Calculated properties

| Formula | Space group | Case | measured | Functional | Remark | Result |
|---|---|---|---|---|---|---|
| monoclinic Ge3SiS8 | P21/m | - | - | r2SCAN+rVV10 | relaxed again to a c axis 7% longer than its try's | frequency of the softest optical mode at the Brillouin-zone center 27 cm^-1 |
| SiO2 | C2 | - | SiO2 (amorphous): refractive index = 1.46 (infrared); SiO2 (quartz, P3121): size of the birefringence = 0.009 (amethyst quartz) | r2SCAN, of the electrons alone, at long wavelengths | - | Δn 0.003; refractive index 1.468 |
| trigonal Al4Co2O9 | P-3c1 | - | - | DFT-r2SCAN | - | shear modulus of elasticity 165 GPa; Young's modulus (Y) 408 GPa |
| tetragonal HfLuCN | P4/mmm | - | - | DFT-r2SCAN | - | bulk modulus 214 GPa |
| B19 IrMo | - | no spin | - | DFT-r2SCAN | - | crystallographic density Dx 16.24 g/cm^3; cohesion energy 6.70 eV per atom; total density of states (TDOS) at EF 0.649 per eV per atom |
| HgZnSeS | I212121 | - | - | DD-r2SCANH with spin-orbit coupling | - | DD-r²SCANH direct–fundamental gap difference Eg,dir − Eg 0.00 eV |
| cubic IrNiY2 (331) surface | Fm-3m | no spin | - | DFT-r2SCAN | - | work function 3.14 eV |
| cubic BeLiP (331) surface | F-43m | - | - | r2SCAN+rVV10 | - | surface energy per unit area 0.76 J/m^2 |